Calculations on a two-dimensional structure of Sb<sub>2</sub>S<sub>3</sub> (diantimony trisulfide) in No. 12 (2-layer slab) with MACE-MPA-0+D3(BJ) (machine-learned potential) yield a cleavage energy E<sub>cl</sub> of 0.3 J m-2.
Calculations on ordered Hf<sub>0.5</sub>Ti<sub>0.5</sub>O<sub>2</sub> in No. 31 with HSEsol yield a calculated min. direct gap of 5.055 eV.
Calculations on a Bi dopant on a Si site (Bi<sub>Si</sub>) (site 1 of 2) in Ta<sub>6</sub>Ni<sub>16</sub>Si<sub>7</sub> G phase (substitution level 1/7) with PBEsol yield a lattice constant a of 11.27 angstrom, an average distance from the dopant site to its 8 nearest neighbors of 2.430 angstrom and a volume change per atom of 4.079 %.
With r2SCAN, we obtain for IrCu<sub>5</sub>Al<sub>4</sub> (0 1 0) in No. 12 (d<sub>slab</sub> = 6.0 Å) an electron work function of 4.7 eV.
Calculations on Cs<sub>2</sub>ZrPAs (0 1 0) in No. 71 (d<sub>slab</sub> = 5.3 Å) with PBE yield a surface energy σ of 0.2 J m-2.
Calculations on ordered ZnTe<sub>0.5</sub>Se<sub>0.5</sub> in No. 115 with PBE+D3(BJ) yield a V/N of 25 Å³/atom.
With SCAN, we obtain for a neutral Kr interstitial defect (Kr<sub>i</sub>) in LaCeCl<sub>6</sub> in No. 174 (supercell size: 24 atoms) a net μ<sub>spin</sub> per cell of 3 μB and a max. atomic spin moment m<sub>s</sub> of 0.982 μB.
Calculations on a (110) slab of BP (boron monophosphide) (approximately 8 Å thick) with PBE+D3 yield a CBM depth below vacuum of 5.2 eV.
Calculations on RuNiSi<sub>4</sub> in No. 123 with PBE yield a N(E) within ~0.4 eV of E<sub>F</sub> of 0.353 states/eV per atom.
Calculations on ordered Al<sub>0.5</sub>In<sub>0.5</sub>BN<sub>2</sub> in No. 8 with PET-MAD-S 1.6 (machine-learned potential) yield a V/N of 10 Å³/atom.
With r2SCAN, we obtain for neutral P on the N site (P<sub>N</sub>) (site 1 of 3) in TaNb<sub>3</sub>PN<sub>3</sub> in No. 6 (supercell size: 32 atoms) an average outward movement of the atoms coordinating the defect site of 0.111 angstrom and a largest atomic shift in the host crystal of 0.128 angstrom.
Calculations on ordered In<sub>0.5</sub>Al<sub>0.5</sub>As<sub>0.5</sub>Sb<sub>0.5</sub> (11-20) in No. 160 (d<sub>slab</sub> = 8.8 Å) with SevenNet-l3i5 (machine-learned potential) yield a surface energy σ of 0.5 J m-2.
With r2SCAN+rVV10, we obtain for MnRh in No. 221 a magnetic moment per atom of 2.1 μB/atom.
With PBEsol, we obtain for PdAuSn<sub>8</sub> (0 1 0) in No. 21 (d<sub>slab</sub> = 17.6 Å) (remark: doubtful: it includes the strain energy of another functional's geometry) a surface energy σ of 0.5 J m-2.
Calculations on an In dopant on a Cd site (In<sub>Cd</sub>) in CdZn<sub>5</sub>STe<sub>5</sub> in No. 156 (substitution level 1/4) with PBEsol (remark: doubtful: the moment doesn't fit the electron count, so bands are partly filled on this k-mesh) yield a net μ<sub>spin</sub> per cell of 0.556 μB and a max. atomic spin moment m<sub>s</sub> of 0.076 μB.
With PBE, we obtain for IrPd (10-11) in No. 166 (d<sub>slab</sub> = 7.1 Å) a N(E) within ~0.2 eV of E<sub>F</sub> of 1.450 states/eV per atom.